| Crystal | Space group | Functional | Result |
|---|---|---|---|
| Ca2CdI6 | C2/m | rVV10 | E<sub>form</sub> -1.63 eV atom⁻¹ |
| BaLa<sub>2</sub>O<sub>2</sub> | I4/mmm | r2SCAN | lowest ω<sub>opt</sub>(Γ) (< 0 if imaginary) 20.32 cm-1 |